Calculated properties

r2SCAN + spin-orbit coupling run on LuRhIn in #62, r2SCAN-optimized geometry with lattice parameters b < a < c finished: mean Fermi velocity = 5.31 ×10⁵ m/s
r2SCAN + spin-orbit coupling run on YNiSn in #62, r2SCAN-optimized geometry with lattice parameters b < a < c finished: mean Fermi velocity = 4.41 ×10⁵ m/s
DFT (r2SCAN) run on KBi2 in #227, relaxed using the r2SCAN functional (remark: without dispersion, so weakly bound layers or chains may lie too far apart) finished: mean Fermi velocity = 12.5 ×10⁵ m/s
LAK run on orthorhombic cobalt diantimonide, crystal structure from r2SCAN, cell edges c, a, b in order of increasing length finished: mean Fermi velocity = 5.47 ×10⁵ m/s
LAK run on NbRhP in #62, r2SCAN-optimized geometry with lattice parameters b < a < c finished: mean Fermi velocity = 3.14 ×10⁵ m/s
DFT (r2SCAN) run on 1T-rhodium ditelluride in #164, relaxed using the r2SCAN functional (remark: without dispersion, so weakly bound layers or chains may lie too far apart) finished: mean Fermi velocity = 6.97 ×10⁵ m/s
LAK run on Pd5B2 in #15, crystal structure from r²SCAN, cell edges b, c, a in order of increasing length finished: mean Fermi velocity = 5.66 ×10⁵ m/s
DFT (r2SCAN) run on Ba5Sn3 in #140, relaxed using the r2SCAN functional (remark: its Fermi surface is small, so slight doping could change this greatly) finished: mean Fermi velocity = 2.61 ×10⁵ m/s
DFT (r2SCAN) run on Ti3Rh5 in Pbam, r2SCAN structure, axes c < a < b finished: mean Fermi velocity = 3.62 ×10⁵ m/s
DFT (PBEsol) run on CaZn2 in #194, relaxed using the r2SCAN functional finished: mean Fermi velocity = 6.14 ×10⁵ m/s
r2SCAN + spin-orbit coupling run on B2 ScAg, relaxed using the r2SCAN functional finished: mean Fermi velocity = 5.77 ×10⁵ m/s
LAK run on Hf2GaSb3 in #115, relaxed using the r2SCAN functional finished: mean Fermi velocity = 7.48 ×10⁵ m/s